First-principles data

With r²SCAN, we obtain for CaPtSiGe2 (I4mm) (+1.2% biaxial strain in the (110) plane) (remark: without LO-TO splitting) a top zone-centre optical mode of 370 1/cm.

Calculations on Mg2SiTe4 (No. 121) with r²SCAN yield a calculated density of 4.010 g/cm3, an average nearest-neighbor distance of 2.602 Å, a cell length a of 6.636 Å, a c lattice constant of 11.04 Å and a mean shortest distance from Te to any other atom of 2.521 Å.